Simulation summary

TASK predicts that interstitial O near the interface of amorphous SiO2 on amorphous InGaZnO4 (model 2) (4.0 Å into the amorphous InGaZnO4 from interface 2, bonded to 2 In + 1 Zn at charge +1, bonded to 2 In + 1 Zn at charge -2) (remark: one site in one model; a metastable level in HSE06; the glass itself may hold the carrier; the defect moves or rebonds away from this site; not converged with the cell's size; its depth differs with its charge; the same calculation in HSE06 missed its lab check) has a Fermi level above the amorphous InGaZnO4 VBM at which charge states -1 and -2 have equal formation energy of 0.28 eV. HISS predicts that an O vacancy near the interface of amorphous Al2O3 on amorphous InGaZnO4 (2.5 Å into the amorphous InGaZnO4 from interface 2) (remark: one site in one model; one charge is only metastable; the defect moves or rebonds away from this site; a lower state of another sort isn't counted; a nearby site is lower; a lower structure may be missing; the same calculation in HSE06 missed its lab check) has a Fermi level above the amorphous InGaZnO4 VBM at which charge states +2 and +1 have equal formation energy of 5.41 eV. HSE gives C on O's site with added H near the interface of amorphous HfO2 on amorphous InGaZnO4 (1.0 Å into the amorphous InGaZnO4 from interface 2) (remark: one site in one model; one charge is only metastable; the glass itself may hold the carrier; the passivant doesn't stay bonded at the defect; includes a wider rearrangement of the stack; an unsure charge correction; this method missed its lab check) a Fermi level above the amorphous InGaZnO4 VBM at which charge states +5 and -1 have equal formation energy of 3.18 eV.